DFT results

1. Mg$_4$ZnO$_5$ (R$\bar{3}$m): PW91 (remark: doubtful: it includes the strain energy of another functional's geometry) formation enthalpy -2.5 eV per atom